DFT results

monoclinic hafnium oxide in #14, Cd_Hf defect, charge -1, spin 1/2, about C1 symmetry, nucleus: Hf with 7 O at 1.98 to 2.31 Å, 4.69 Å from the atom with the most spin | DD-PBE0 on HSE06 geometries (remark: this charge is never the stable one) | Voronoi spin population of the atom: 0.002 electrons
silicon-I, V_Si-Te_Si pair, charge 0, spin 1, about C3v symmetry, nucleus: Si with 3 Si at 2.35 to 2.37 Å, with the most spin, mean of 3 alike | PBEsol on HSE06 geometries (remark: the ground state is unsure) | Voronoi spin population of the atom: 0.299 electrons
4H-silicon carbide, Sc_Si-F_C pair, 4H polytype, charge -1, spin 1/2, on the hexagonal site of Si and the quasi-cubic site of C, about Cs symmetry, nucleus: Si with 3 C at 1.87 to 1.94 Å, 2.84 Å from the atom with the most spin, mean of 2 alike | PBEsol on HSE06 geometries | Voronoi spin population of the atom: 0.173 electrons